First-principles data

Ga₅Sb₄As in I-4m2 | PET-MAD-S 1.6 (machine-learned potential) | elastic constant C44 41.51 GPa | Poisson's ratio (Hill average) 0.244 | Vickers hardness (empirical estimate) 4.819 GPa | longitudinal speed of sound in a polycrystal 4.148 km/s | transverse speed of sound in a polycrystal 2.415 km/s | elastic Debye temperature 263.8 K
Ga₂SbF in R-3m | DFT (PBEsol) | volume 17.8 Å³ per atom
Li₈HfO₆ in R-3, at a pressure of 6 GPa | DFT (PBEsol) | volume 8.3 Å³ per atom
SrPbBiTaO₆ in Amm2, Amm2 site ordering, fraction of unlike pairs = 100% | hybrid DFT (HSE06) | calculated band gap 2.18 eV